Calculated properties

Q: What does DFT-LDA give for Sn3N4 (I-43d) (at 20 GPa) (remark: doubtful: it includes the strain energy of another functional's geometry)?
A: The enthalpy relative to the P63/m structure is -312.0 meV/atom.